{"compound": "CaAl2Se4", "space_group": "I-4, No. 82", "method": "DFT (PBEsol)", "mean electron mass [electron masses]": 0.24}
{"compound": "RbK2OCl", "space_group": "P4/mbm, No. 127", "method": "r2SCAN meta-GGA", "mean electron mass [electron masses]": 0.42}